{"compound": "underdense amorphous InGaZnO4 of density 5.24 g/cm³", "system": "O atom (bonded to 2 Ga and 1 Zn; 3.38 Å from the defect) at interstitial H (charge -1; as H on metal; nearest metals In at 1.7 Å, Ga at 3.1 Å, Ga at 3.5 Å, Zn at 3.7 Å and Ga at 3.7 Å)", "method": "HSE06 on r²SCAN geometries", "remark": "such values missed their lab check; a learned potential made the glass; usually not the lowest form at this charge", "quadrupole coupling C_Q of ¹⁷O [MHz]": 4.72}
{"compound": "gas-phase DEA reaction MoHCl + e⁻ → MoCl + H⁻", "method": "B2GP-PLYP-D3(BJ)//ωB97X-D3(BJ)", "remark": "not checked against measurements", "thermochemical threshold energy at 0 K [eV]": 1.89}
{"compound": "gaseous AsH2(vinyl)", "system": "name: vinylarsine", "method": "r²SCAN-D4//ωB97X-D3(BJ)", "remark": "not checked against measurements", "vertical ionization energy [eV]": 9.63, "adiabatic ionization energy [eV]": 8.67}
{"compound": "gaseous ScCl3(thf)", "system": "thf: tetrahydrofuran", "method": "PBE0-D3(BJ)", "Sc-Cl distance (centre to ligand) [Å]": 2.300, "Sc-O distance (centre to ligand) [Å]": 2.106, "intrinsic atomic orbital charge on the central Sc [e]": 1.25, "Bader charge on the central Sc [e]": 2.02}
{"compound": "TiO2(101) (anatase, initially bare) after HCl adsorption to a surface coverage of 5.2 per square nanometer", "system": "1.16 nm² slab cell", "method": "r²SCAN+rVV10", "mean Bader charge before the modification (surface O bonded to 1 H of the added atoms) [e]": -1.04, "mean Bader charge after the modification (surface O bonded to 1 H of the added atoms) [e]": -1.23, "mean length of the intact back bonds to Ti before the modification (surface O bonded to 1 H of the added atoms) [Å]": 1.829, "mean length of the intact back bonds to Ti after the modification (surface O bonded to 1 H of the added atoms) [Å]": 1.985}
{"compound": "Ge", "system": "complex of substitutional carbon and a hydrogen interstitial defect, spin magnetic moments of 1 and 0 μB in charge states 0 and -1, respectively, metastable in charge state 0", "method": "HISS", "remark": "it has rearranged away from the named sites; such values missed their lab check", "vertical emission energy if radiative (electron capture at charge 0) [eV]": 0.33, "vertical photoionization energy (hole release from charge 0) [eV]": 0.73}
{"compound": "gas-phase dissociative ionization e⁻ + Mo(allyl)(CO) → Mo(CO)⁺ + allyl + 2 e⁻", "method": "PBE0-D3(BJ)//ωB97X-D3(BJ)", "remark": "not checked against measurements; a ground state's spin is unsure", "thermochemical threshold energy at 0 K [eV]": 9.33}
{"compound": "bare (-111) surface of the monoclinic polymorph of ZrO2", "system": "ordered monolayer of the amine C18H39N (R-NH2 → RNH2*, R = octadecyl)", "method": "optB88-vdW on rev-vdW-DF2 geometries", "remark": "not checked against measurements; a small difference, which magnifies errors", "reaction energy per added molecule (on going from 2.25 to 4.51 per nm², negative if favourable) [eV]": -2.7}
{"compound": "wurtzite AlN with Gd on 16.7% of the cation sites", "system": "(0001) film at -1% biaxial strain, one quasi-random Al40Gd8N48 cell, lowest unconstrained path found for polarization reversal in 48 formula units", "method": "DFT (LDA)", "remark": "not checked against measurements", "switching barrier [meV per formula unit]": 67.9}
{"compound": "extra Sn atom in fluorosilicate glass (SiOF) with 7% F", "system": "q = +1, midgap Fermi level, mean over the most stable site in each supercell", "method": "HSE06 on r²SCAN geometries", "remark": "not checked against measurements; the glass is a bond-switching model", "solution energy (against a free Sn atom) [eV]": -1.07}
{"compound": "rutile SnO2", "space_group": "P42/mnm", "system": "B on Sn's site, charge -1, B relaxed off the site, like an interstitial beside a vacancy, no free-carrier scattering, 1e20 defects/cm³", "method": "HSE06 (partly with r²SCAN force constants) + T-matrix and Boltzmann transport", "remark": "the same calculation in r2SCAN missed its lab check on dopants that give free carriers; the defect's scattering is probably a little low", "mean phonon-defect scattering rate from the force-constant change alone (1.5 THz) [ns⁻¹]": 4.4, "mean phonon-defect scattering rate from the force-constant change alone (2 THz) [ns⁻¹]": 18, "mean phonon-defect scattering rate from the force-constant change alone (3 THz) [ns⁻¹]": 130, "mean phonon-defect scattering rate from the force-constant change alone (4 THz) [ns⁻¹]": 120, "mean phonon-defect scattering rate from the force-constant change alone (6 THz) [ns⁻¹]": 180, "mean phonon-defect scattering rate from the force-constant change alone (8 THz) [ns⁻¹]": 120}
{"compound": "the aqueous cleavage of the Si-Si bond of SiH3-SiH3 (a cluster model of silicon) by HF with HCl", "system": "3 further explicit waters, etchant at 1 mol/L, its parts already together, direct path with no adduct", "method": "LC-ωPBE-D3(BJ)/SMD//B3LYP-D4", "remark": "this method missed its lab check", "Gibbs energy of the reactant complex relative to the separated reactants (25 °C) [kJ/mol]": 30.1, "Gibbs energy of the transition state relative to the separated reactants (Si-F forms, Si-Si breaks and 2 H transfers, 25 °C) [kJ/mol]": 123.8, "Gibbs energy of the product complex relative to the separated reactants (25 °C) [kJ/mol]": -55.0}